Simulation summary

hydroxyl-covered monoclinic ZrO₂(1̄11) with a bridging OH density of 4.5 × 10¹⁴ cm⁻², surface Zr atom (bonded to 6 O, and to O of the adsorbate; 1.7 Å below the adsorbate-free surface's top heavy atom) beside reacted acetic acid (split into C2H3O2 (on Zr) and H (on O)), adsorption density 0.75 nm⁻² / PBEsol ΔSCF on r2SCAN+rVV10 geometries (remark: its lab check passed, but had no case like this; other products may be lower; less sure for a transition metal in a compound) / Zr 3d5/2 core-level shift with respect to the substrate line: 0.14 eV